With DFT-r2SCAN, we obtain for Ca2LaZn4 [Immm] an elastic tensor component C44 of 25.5 GPa, an elastic tensor component C55 of 18.7 GPa and an elastic tensor component C66 of 24.0 GPa.